Computed values

We ran DD-PBE0 on HSE06 geometries on a vacancy–fluorine defect pair (Vac$_{\mathrm{O}}$–F$_{\mathrm{O}}$) in m-hafnium dioxide (charge 0, spin 1/2, on the O site with 4 Hf at a mean 2.20 Å and the O site with 3 Hf at a mean 2.08 Å, about C1 symmetry, nucleus: Hf with 6 O at 2.08 to 2.23 Å, 3.28 Å from the atom with the most spin) (remark: hardly checked against measurements for such a metal; the orbital term is left out, and may be large; the isotropic part lacks core polarization) and found that its isotropic ¹⁷⁷Hf hyperfine coupling a is -21.0 MHz and its axial ¹⁷⁷Hf hyperfine coupling b (A∥ = a + 2b) is 6.49 MHz.